At the anisotropic Eliashberg theory in r2SCAN level, Ba3Sn5 (Cmcm) shows an anisotropic Migdal–Eliashberg critical temperature T_c calculated with r²SCAN of 0.7 K.